Computed values

Within r2SCAN with semicore states, an O atom (bonded to 2 Ga and 1 Zn at 1.83 to 2.00 Å) in InGaZnO4 (amorphous) (defect-free, melt-quenched sample 3) (remark: such values missed their lab check; a learned potential made the glass) is found to have a quadrupole coupling C_Q of ¹⁷O of 6.22 MHz.